Calculated properties

Crystal  Case  Method  Nearest surface W distance from adsorbate Si [angstrom]  Shortest Si(adsorbate)–Si(surface) bond length [angstrom]  Longest silicon-hydrogen bond length in the adsorbate [angstrom]  Longest silicon-silicon bond length in the adsorbate [angstrom]
SiH3SiH2SiH2 on Si-terminated tetragonal WSi2(112) with 4.8 CH3 nm⁻² preadsorbed  surface cell area 1.24 nm²  rev-vdW-DF2  2.63  2.81  1.51  2.37